α-Al2O3 [R-3c, rhombohedral], defect pair of a zirconium-for-aluminum substitution and a lanthanum-for-aluminum substitution, charge +2, spin 1/2, about C1 symmetry, nucleus: O with 4 Al at 1.85 to 1.97 Å, 2.58 Å from the atom with the most spin; PBEsol on HSE06 geometries; isotropic ¹⁷O hyperfine coupling a: -2.29 MHz; axial ¹⁷O hyperfine coupling b (A∥ = a + 2b): -6.64 MHz; quadrupole coupling eQVzz/h of ¹⁷O: 1.86 MHz; net spin on the atom (in its Voronoi cell): 0.040 electrons
wet-etch step in which aqueous F⁻ together with NH4⁺ breaks the Si-N bond of Si(CH3)(NH2)2-NHSiH3 (cluster model for SiCN), 3 further explicit waters, etchant at 1 mol/L, its parts already together, an alternative to the lowest path found, associative path; ωB97M-V/SMD//B3LYP-D4 (remark: this method missed its lab check; ωB97M-V's Si-N barriers are far below those from measured etch rates); Gibbs energy barrier at 25 °C (largest rise from the reactants or any minimum reached first): 81.5 kJ/mol
gas-phase reaction Ti(NHtBu)(OMe)3 → Ti(OMe)3 + NHtBu; a collision-limit estimate on r²SCAN-D4//PBE0-D3(BJ) (remark: not checked against measurements); log10 of an upper bound on the high-pressure rate constant in s⁻¹ (200 °C): -15.1; log10 of an upper bound on the high-pressure rate constant in s⁻¹ (300 °C): -8.8; log10 of an upper bound on the high-pressure rate constant in s⁻¹ (400 °C): -4.4
rutile GeO2, boron-for-oxygen substitution; DD-RSH-CAM (remark: the host's gap may be too wide); transition level above valence band (+3/+1): 4.03 eV; transition level below conduction band (+3/+1): 1.17 eV
bare Si(100) slab with p(2×2) dimer buckling, intact adsorbed MoCl5, coverage 0.85 per nm²; r²SCAN on r²SCAN+rVV10 geometries (remark: may be in another magnetic state; at best metastable, as a reacted form is lower); shift of the vacuum level by the adsorbate (relative to the adsorbate-free surface): 0.12 eV
amorphous In-Ga-Zn oxide (In:Ga:Zn = 1:4:1), Ga atom (bonded to 4 O; 3.75 Å from the defect) at an O vacancy (charge +2; the missing O was bonded to 2 Ga and 1 Zn; nearest metals Ga at 2.3 Å, Zn at 2.4 Å, Ga at 2.6 Å, Ga at 3.5 Å and Ga at 3.6 Å); HSE06 on r²SCAN geometries (remark: such values missed their lab check; a learned potential made the glass); quadrupole coupling C_Q of ⁷¹Ga: 11.8 MHz
O interstitial near the m-ZrO2(001)/a-SiO2 interface, 4.1 Å into the amorphous SiO2 from interface 1, bonded to 2 Si at charge 0, bonded to 2 Si at charge -2, Fermi level at the VBM of monoclinic ZrO2, against O2 molecules; HSE06 (remark: one site in one model; the defect moves or rebonds away from this site; not checked against measurements); formation energy (charge 0): 1.27 eV; formation energy (charge -1): 4.82 eV
AlN, arsenic-for-nitrogen substitution, charge +1, 1 unpaired electron; r²SCAN + T-matrix (remark: not checked against measurements; the defect's scattering is probably a little low; a charged defect's resonance can depend on the cell's size; leaves out scattering by the defect's spin or reorientation); lowest resonant phonon-scattering frequency (sharp or broad, from the scattering phase shifts): 3.5 THz